ordered In<sub>0.75</sub>Al<sub>0.25</sub>As (P-43m), Au<sub>i</sub>, ordered phase of the alloy by DFT-HSE06 -> distance from the Au atom to its nearest neighbour, As (charge +1) 2.56 Å